Computed values

I41/amd Sn(100) on P6/mmm MgB2(10-10), fit 4 | r2SCAN+rVV10 | ideal work of separation 1.74 J m⁻² | shortest interatomic distance across the interface 2.28 Å | work function difference (film minus the substrate) -0.628 eV
SrZrO3/KTaO3 on KNbO3(001) | a dielectric-dependent hybrid + spin-orbit coupling | hole barrier from the first layer into the second layer -0.243 eV | calculated energy gap of the first layer 5.90 eV | calculated energy gap of the second layer 3.76 eV
tetragonal PbTiO3(100)/Si(111) interface, lattice match 3 | r2SCAN+rVV10 with HSE06 band edges | hole barrier from the film into the substrate -1.85 eV | electron barrier from the substrate into the film -0.106 eV
Ti3Sn (Cmcm), partner: MgO(001), face: (0 0 1) | a learned potential, on a structure that it relaxed and DFT didn't | work of adhesion W_ad with MgO(001) from a machine-learning potential (structure relaxed with that potential, not DFT) 0.72 J m⁻²
F-43m BeTe(100) on P63mc KSnAs(10-10) | r2SCAN+rVV10 | ideal work of separation 0.715 J m⁻² | shortest interatomic distance across the interface 2.21 Å | interface dipole barrier 1.99 eV
InSb(111)B/hexagonal MoTe2(0001) interface, lattice match 2 | r2SCAN+rVV10 with HSE06 band edges | hole barrier from the film into the substrate 0.878 eV | electron barrier from the substrate into the film -0.242 eV
Fm-3m TiN(100) on Fm-3m NaF(100) | r2SCAN+rVV10 with HSE06 band edges (remark: this method failed a lab check: a barrier's change between two metals on one substrate) | n-type Schottky barrier height 2.19 eV | p-type Schottky barrier height 6.64 eV
Cs2ZrCl6(110) with a HfW2(110) overlayer | r2SCAN+rVV10 (remark: this method failed a lab check: work of separation) | ideal work of separation 1.08 J m⁻²
In0.1875Al0.8125N/Al0.375Ga0.625N on In0.1875Al0.8125N(0001) | HSE06 + spin-orbit coupling | calculated energy gap of the second layer 3.87 eV
Li3Sb(110)/Si3Ge(112) [diamond structure (110)] interface | r2SCAN+rVV10 with HSE06 band edges | hole barrier from the film into the substrate -0.0952 eV | electron barrier from the substrate into the film 0.108 eV
AgCd2GaS4(110) with a Hf(0001) overlayer | r2SCAN+rVV10 | shortest interatomic distance across the interface 2.47 Å | interface dipole barrier 0.153 eV
Cu3Ge(001) with a Cu3Al(001) overlayer | r2SCAN+rVV10 | ideal work of separation 3.03 J m⁻² | shortest interatomic distance across the interface 2.54 Å | work function difference (film minus the substrate) 0.322 eV
polar orthorhombic ZrO2(110) with a PdGa(100) overlayer, lattice match 2 | r2SCAN+rVV10 | shortest interatomic distance across the interface 1.91 Å | interface dipole barrier 1.21 eV
Sr2Sn(100) covered by Ag(111) | r2SCAN+rVV10 with HSE06 band edges (remark: this method failed a lab check: a barrier's change between two metals on one substrate) | n-type Schottky barrier height 0.207 eV | p-type Schottky barrier height 0.321 eV
ZrN(100) with a TiN(100) overlayer | r2SCAN+rVV10 | ideal work of separation 1.24 J m⁻² | shortest interatomic distance across the interface 2.17 Å | work function difference (film minus the substrate) 0.654 eV
In0.5Al0.0625Ga0.4375P/Al0.8125Ga0.1875P0.75Sb0.25 heterojunction (substrate: GaAs(001)) | HSE06 + spin-orbit coupling | electron barrier from the first layer into the second layer -0.221 eV | hole barrier from the first layer into the second layer -0.266 eV | calculated energy gap of the first layer 2.01 eV | calculated energy gap of the second layer 1.53 eV
a-BScO3 on top of GaN | r2SCAN with hybrid band edges (remark: a learned potential made the glass) | valence band discontinuity (barrier for holes) 1.29 eV
HfGeO4(001) with a NiGe(001) overlayer | r2SCAN+rVV10 (remark: this method failed a lab check: work of separation) | ideal work of separation 0.727 J m⁻²
rhombohedral BaTiO3(11-20) with a NiAl(110) overlayer | r2SCAN+rVV10 | shortest interatomic distance across the interface 1.81 Å | interface dipole barrier 1.31 eV
2D heterostructure WTeSe/MoSeS | r2SCAN+rVV10 | binding energy between the layers 17.6 meV/Å^2 | interlayer distance 3.43 Å | interfacial dipole step ΔV -0.0723 eV
In0.4375Ga0.5625P/In0.125Ga0.875P heterojunction (substrate: In0.4375Ga0.5625P(001)) | HSE06 + spin-orbit coupling | electron barrier from the first layer into the second layer -0.0514 eV | hole barrier from the first layer into the second layer -0.135 eV | calculated energy gap of the first layer 1.99 eV | calculated energy gap of the second layer 1.81 eV
2D heterostructure MoSeTe/In2Se3-tet | r2SCAN+rVV10 with HSE06 band edges | electron barrier from the bottom layer into the top layer 0.559 eV
BaS3(100)/La4O4Se3(100) interface | r2SCAN+rVV10 with HSE06 band edges | hole barrier from the film into the substrate -0.574 eV | electron barrier from the substrate into the film -0.351 eV
R3m GeTe(11-20) on Ia-3 Lu2O3(110) | r2SCAN+rVV10 | ideal work of separation 0.793 J m⁻² | shortest interatomic distance across the interface 1.87 Å | interface dipole barrier 1.72 eV